orthorhombic HfMnSb [Pnma, #62] was studied in r2SCAN meta-GGA, where its Mn-site μ_spin magnitude (incl. SOC) equals 3.37 μ_B.
tetragonal TlAmMo₂O₈ [P4/nnc, #126] was studied in r2SCAN meta-GGA, where its Am-site μ_spin magnitude (incl. SOC) equals 5.33 μ_B and its total spin moment M_spin with spin–orbit coupling (SOC) equals 5.84 μB per formula unit.
tetragonal WMo₂Mn₅B₂ [P4/mbm, #127] was studied in r2SCAN meta-GGA, where its W-site μ_spin magnitude (incl. SOC) equals 0.59 μ_B and its total spin moment M_spin with spin–orbit coupling (SOC) equals 0.70 μB per formula unit.
Within r2SCAN meta-GGA, tetragonal V₂AuAl [I4/mmm, #139] is found to have a V-site μ_spin magnitude (incl. SOC) of 1.55 μ_B.
monoclinic Na₃Tl₂NiO₆ [C2/m, #12] was studied in r2SCAN+U, where its Ni-site μ_spin magnitude (incl. SOC) equals 1.07 μ_B.
monoclinic CrHI₄ [C2/c, #15] was studied in r2SCAN+U+rVV10, where its Cr-site μ_spin magnitude (incl. SOC) equals 3.19 μ_B and its total spin moment M_spin with spin–orbit coupling (SOC) equals 3.02 μB per formula unit.
rhombohedral Ca₄Y₃ScTe₈ [R3̄m, #166] was studied in r2SCAN+rVV10, where its Sc-site μ_spin magnitude (incl. SOC) equals 0.26 μ_B and its total spin moment M_spin with spin–orbit coupling (SOC) equals 0.49 μB per formula unit.
Within r2SCAN+U, monoclinic Bi₂NiPtO₈ [P2/m, #10] is found to have a Ni-site μ_spin magnitude (incl. SOC) of 1.64 μ_B.